Simulation summary

* rutile germania (P42/mnm, no. 136), interstitial Al (Al_i), in the q = +3 charge state: HSE on-site force constant of Al (softest direction) 11.1 eV/Å², on-site force constant of Al (intermediate direction) 22.0 eV/Å², on-site force constant of Al (stiffest direction) 49.4 eV/Å²